Q: What does MACE-MPA-0 (machine-learned potential) give for Cd$_3$Mg$_3$Se$_5$Te [P3m1] (-2.4% uniaxial strain along [0001])?
A: The energy relative to the unstrained cell is 2.729 meV/atom and the uniaxial stress, positive in tension is -1.194 GPa.

Task: estimate the hybrid DFT (HSE06) result for AuSr$_2$P [R3m].
Answer: theoretical smallest direct gap 0.984 eV

Task: estimate the DFT (PBEsol) result for IrB [Immm].
Answer: theoretical band gap 0.00 eV

Task: estimate the DFT (r2SCAN) result for CoLaBaO$_4$ [I4mm] (remark: without LO-TO splitting).
Answer: highest zone-center phonon frequency 603 cm-1

Q: What does DFT (r2SCAN) give for AuNaS$_2$ [P4/mbm]?
A: The theoretical band gap is 0.92 eV.

Task: estimate the HSE12 result for Ca2ZnNSb [P4/mmm].
Answer: volume 20.1 Å³/atom

Task: estimate the OFR2 result for MoTiGe$_4$ [Cmmm].
Answer: density of states within about 0.2 eV of the Fermi level 0.413 states/eV per atom

Q: What does MACE-MPA-0 (machine-learned potential) give for RuCo2Ni2 [R-3m]?
A: The bulk modulus is 219 GPa.